Calculated properties

[r2SCAN on r2SCAN+rVV10 geometries] SiO2 (amorphous, 4.1 surface OH per nm²), Si atom (in C4H11O2Si; bonded to 2 O and C, and to O of the surface) of the adsorbed product of the step O-Si(nPr)(OMe)2* + H2O → O-Si(nPr)(OH)(OMe)* + MeOH (earlier: Si(nPr)(OMe)3 binds at O-H and loses OMe as MeOH), θ = 0.69 nm⁻² (remark: one small patch, and a learned potential made the glass; the surface is metastable, as it has a lower form; the product may have lower forms): ground-state Bader charge of Si = 3.10 e, Q_Bader of Si (final state, incl. core-hole charge) = 2.91 e, ΔN_Bader of the adsorbate (core-hole state minus ground state, overestimates charge transfer) = 0.21